{"formula": "RhK2F8", "sg": "C2/m, #12", "xc": "r2SCAN shifted to the HSE06 gap", "b-axis refractive index at 589 nm": 1.58, "principal refractive index at 589 nm (12° from a)": 1.65, "RI at 589 nm (37° from the c axis)": 1.73}